First-principles data

According to hybrid DFT (HSE06), B2AlSb3 in P3m1, No. 156 has a calculated bandgap of 0.00 eV.

At the HSE06@PBE level, Al2CS in R3m, No. 160 (-1% biaxial strain in the (0001) plane) shows a calculated bandgap of 1.72 eV.

According to DFT (PBE), ordered TlGaSe0.5Te1.5 in Fmm2, No. 42 (+2% biaxial strain in the (100) plane) has a calculated bandgap of 0.56 eV.

According to DFT (PBEsol), α-gallium fluoride (on the lattice of AlF3) has a calculated bandgap of 5.25 eV. In experiments on unstrained GaF3 (R-3c), the band gap is 9.8 eV.